Calculated properties

Au4In5Sn3 (I-42m); PET-OMAD-S (machine-learned potential); Voigt–Reuss–Hill shear modulus: 9.62 GPa; VRH Young's modulus: 27.54 GPa; elastic stiffness c11: 82.48 GPa; elastic stiffness c12: 60.25 GPa; elastic stiffness c13: 60.25 GPa; elastic stiffness c33: 82.74 GPa
Cu7Zn2Ga2 (Imm2), (010) surface, 16.2 Å film; r2SCAN; average distance from each atom to its closest neighbor: 2.462 angstrom; film thickness (nucleus to nucleus): 15.42 angstrom; shortest interatomic distance: 2.410 angstrom
LaAg3Zn2 (P6/mmm, No. 191), V_Ag× center, 36-atom cell, from the pure elements; r2SCAN; formation enthalpy: 1.02 eV
(100)-oriented double perovskite Sr2CuOsO6 surface, 10.7 Å film; r2SCAN; ionization energy: 4.79 eV